| crystal | symmetry | method | remark | bulk modulus [GPa] |
|---|---|---|---|---|
| Cd5ZnS5Se | P3m1, No. 156 | GGA-PBEsol | - | 62 |
| Al4PAs3 | C2/m | GGA-PBEsol | - | 93 |
| YCu2Al | R-3m, No. 166 | GGA-PBEsol | - | 80 |
| KIrTe2 | P63/mmc, No. 194 | MACE-MPA-0+D3(BJ) (machine-learned potential) | - | 51 |
| TaVWSi6 | Fmm2, No. 42 | GGA-PBEsol | - | 202 |
| InAl3N3Sb | Pm, No. 6 | SevenNet-0 (machine-learned potential) | doubtful: it relaxed to a cell whose proportions differ from the given one's by over 8% | 50 |
| strontium gallate (SrGa2O4) | C2, No. 5 | GGA-PBEsol | - | 69 |
| Al3CuNi2 | Imma, No. 74 | HSE | - | 129 |
| SiGeBi2Se6 | P31m | rVV10 | - | 28 |
| BaCu2O3 | Cmmm, No. 65 | GGA-PBEsol | - | 97 |
| Ba4P2IBr | P2/m, No. 10 | GGA-PBEsol | - | 29 |
| Pb4CdSTe4 | R-3m | PET-OMAD-S (machine-learned potential) | - | 45 |
| InGa4As5 | Imm2, No. 44 | GGA-PBEsol | - | 66 |
| HfNi2B2 | I4/mmm, No. 139 | GGA-PBEsol | - | 257 |
| SnGe4Se2Te3 | Cm, No. 8 | r²SCAN | - | 31 |
| SrNa2SiS3Se | Cm | HSE | - | 25 |
| Mg3Zn3S5Se | P3m1, No. 156 | GGA-PBEsol | - | 64 |
| EuMg2Au | Cmcm, No. 63 | HSE | - | 38 |
| CoZn2Al6 | P-62m, No. 189 | SevenNet-0 (machine-learned potential) | doubtful: it relaxed to a cell whose proportions differ from the given one's by over 8% | 64 |
| Ta4CN3 | P2/m | MACE-MPA-0 (machine-learned potential) | - | 319 |
| CaMgZnAl | F-43m | PET-MAD-S 1.6 (machine-learned potential) | - | 42 |
| Ba4Mg3ZnAl2 | Cm, No. 8 | GGA-PBEsol | - | 23 |
| Al4PAsSb2 | Pmm2, No. 25 | PBEsol+D4+SOC | - | 67 |
| K4H2SeSI2 | Pm, No. 6 | GGA-PBEsol | - | 13 |